DFT results

Calculations on a neutral V_Sb center (next to 1 Co and 3 Fe) in CoFeTi2Sb2 (No. 160) (24-atom cell) with GGA-PBEsol yield a N(E) within ~0.4 eV of EF of 0.432 states/eV per atom, a spin polarization P close to the Fermi level of -16.64 %, a cell spin magnetic moment of 3.002 μ_B and a max. atomic spin moment ms of 1.431 μ_B. With GGA-PBEsol, we obtain for Mo2ZrHf3Si4 (No. 38) a bulk modulus B of 182 GPa. Calculations on the (11-20) surface of Ca3STe2 (P-3m1) (8.6 Å film) with BLYP yield an ionization potential of 4.3 eV. Calculations on an As_Ti center in B11 AuTi (1 in 16) with HSE yield a N(E) within ~0.4 eV of EF of 0.373 states/eV per atom.